Calculated properties

Q: What does transition-state theory on r2SCAN+rVV10 give for a single carbon atom on the (100) face of tungsten (remark: this method missed its lab check on barriers; the slab's magnetism may be an artefact)?
A: The adatom hop rate per path along the second-easiest diffusion direction at 25 °C is 9.5e-21 s⁻¹, the adatom hop rate per path along the second-easiest diffusion direction at 100 °C is 4e-14 s⁻¹, the adatom hop rate per path along the second-easiest diffusion direction at 250 °C is 1.4e-06 s⁻¹ and the adatom hop rate per path along the second-easiest diffusion direction at 400 °C is 0.022 s⁻¹.

Task: estimate the transition-state theory on PBEsol with r2SCAN+rVV10's prefactor result for isolated Ru(ads) on biaxially strained Cu(110) (ε = −1.5%, compressive) (remark: not checked against measurements).
Answer: adatom hop rate per path along the second-easiest diffusion direction at 25 °C 2.1e-26 s⁻¹, adatom hop rate per path along the second-easiest diffusion direction at 100 °C 1.1e-18 s⁻¹, adatom hop rate per path along the second-easiest diffusion direction at 250 °C 6.7e-10 s⁻¹ and adatom hop rate per path along the second-easiest diffusion direction at 400 °C 5e-05 s⁻¹

Task: estimate the transition-state theory on r2SCAN+rVV10 with PBEsol's prefactor result for a single iridium atom on the (110) face of rhodium (remark: this method missed its lab check on barriers; functionals disagree on its spin; the slab's magnetism may be an artefact).
Answer: adatom hop rate per path along the second-easiest diffusion direction at 25 °C 5.7e-20 s⁻¹, adatom hop rate per path along the second-easiest diffusion direction at 100 °C 1.2e-13 s⁻¹, adatom hop rate per path along the second-easiest diffusion direction at 250 °C 1.8e-06 s⁻¹ and adatom hop rate per path along the second-easiest diffusion direction at 400 °C 0.018 s⁻¹

Q: What does transition-state theory on r2SCAN+rVV10 give for a single Co adatom on bare α-quartz SiO2(0001), closed by siloxane bridges (remark: this method missed its lab check on barriers; a lower route may have been missed; the saddle is unconfirmed; only a scale, as the barrier is under 3 kT)?
A: The adatom hop rate per path along the second-easiest diffusion direction at 400 °C is 2.6e+11 s⁻¹.

Q: What does transition-state theory on rev-vdW-DF2 with r2SCAN+rVV10's prefactor give for a single Al adatom on bare GaN(10-10) (remark: the same calculation in r2SCAN+rVV10 missed its lab check on barriers; the prefactor is assumed, and may be tenfold off)?
A: The adatom hop rate per path along the second-easiest diffusion direction at 25 °C is 5.3e-13 s⁻¹, the adatom hop rate per path along the second-easiest diffusion direction at 100 °C is 5.2e-08 s⁻¹, the adatom hop rate per path along the second-easiest diffusion direction at 250 °C is 0.026 s⁻¹ and the adatom hop rate per path along the second-easiest diffusion direction at 400 °C is 37 s⁻¹.

Q: What does transition-state theory on rev-vdW-DF2 with r2SCAN+rVV10's prefactor give for a single nickel adatom on the bare NiSi(010) surface indexed in the Pnma setting with b as the smallest lattice parameter (remark: the same calculation in r2SCAN+rVV10 missed its lab check on barriers; the thin slab distorts; the surface is metastable, as it has a lower form)?
A: The adatom hop rate per path along the second-easiest diffusion direction at 25 °C is 2.4e-23 s⁻¹, the adatom hop rate per path along the second-easiest diffusion direction at 100 °C is 3.3e-16 s⁻¹, the adatom hop rate per path along the second-easiest diffusion direction at 250 °C is 4.5e-08 s⁻¹ and the adatom hop rate per path along the second-easiest diffusion direction at 400 °C is 0.0015 s⁻¹.

Q: What does transition-state theory on RPBE with rev-vdW-DF2's prefactor give for an isolated Ag adatom on clean β-Mo₂N(001) (remark: the same calculation in r2SCAN+rVV10 missed its lab check on barriers)?
A: The adatom hop rate per path along the second-easiest diffusion direction at 25 °C is 38 s⁻¹, the adatom hop rate per path along the second-easiest diffusion direction at 100 °C is 6800 s⁻¹, the adatom hop rate per path along the second-easiest diffusion direction at 250 °C is 2.6e+06 s⁻¹ and the adatom hop rate per path along the second-easiest diffusion direction at 400 °C is 6.8e+07 s⁻¹.

Task: estimate the transition-state theory on HSE06//r2SCAN+rVV10 with r2SCAN+rVV10's prefactor result for a single Ni adatom on bare AlN(10-10) (remark: the same calculation in r2SCAN+rVV10 missed its lab check on barriers; assumes that the spin changes freely along the path; functionals disagree on its spin).
Answer: adatom hop rate per path along the second-easiest diffusion direction at 25 °C 3.2e-10 s⁻¹, adatom hop rate per path along the second-easiest diffusion direction at 100 °C 1e-05 s⁻¹, adatom hop rate per path along the second-easiest diffusion direction at 250 °C 1.5 s⁻¹ and adatom hop rate per path along the second-easiest diffusion direction at 400 °C 1100 s⁻¹

Q: What does transition-state theory on r2SCAN+rVV10 with PBEsol's prefactor give for a single copper atom on the (100) face of molybdenum (remark: this method missed its lab check on barriers; the slab's magnetism may be an artefact)?
A: The adatom hop rate per path along the second-easiest diffusion direction at 25 °C is 0.16 s⁻¹, the adatom hop rate per path along the second-easiest diffusion direction at 100 °C is 79 s⁻¹, the adatom hop rate per path along the second-easiest diffusion direction at 250 °C is 97000 s⁻¹ and the adatom hop rate per path along the second-easiest diffusion direction at 400 °C is 5e+06 s⁻¹.